Calculated properties

compound	space group	case	method	result	observed
monoclinic NbSe₂Br₂	C2/m	+2.4% biaxial strain in the (001) plane	PBE+D3(BJ)	theoretical smallest direct gap 0.721 eV	-
Nb	-	-	DFT-LDA	density 9.018 g/cm³; mean distance to the nearest neighbour 2.811 Å; lattice constant a 3.246 Å; mean distance from the Nb site to its 8 nearest neighbours 2.811 Å	density 8.57 g/cm³ (bc cubic, 293 K), a = 3.307 Å (bcc, 298 K)